Calculations on the reaction MoF6 → MoF5* + F* on monoclinic HfO<sub>2</sub>(001) after amination to coverages of 3.8 nm⁻² bridging NH<sub>2</sub> and 3.8 nm⁻² bridging OH (simulation cell cross-section 1.06 nm²) with r²SCAN+rVV10 (remark: not checked against measurements; other bonds change too; the slab has a lower form) yield a reaction energy from the separated reactants to the adsorbed products of -2.09 eV.